1. normal spinel magnesium gallate: r²SCAN ρ_calc 5.22 g/cm3, energy above the convex hull of competing phases 20 meV per atom, energy of cohesion 5.05 eV/atom; vs experimental value: density 5.298 g/cm³ (spinel, X-ray density)
2. AuF6Na (R-3, #148): r²SCAN electronic contribution to the dielectric constant from r2SCAN 2.38
3. Σ5(310) symmetric tilt grain boundary of Au with segregated Hf and O: PBE grain boundary energy per unit area -1.72 J/m², separation work 1.24 J/m², grain boundary expansion 1.51 Å
4. Ge_(1−x)Si_x (x = 50%) doped with 10^19.4 cm⁻³ Ga and grown at 750 °C: r2SCAN log₁₀(p/cm⁻³) 19.40, supersaturation of the dopant -0.472 eV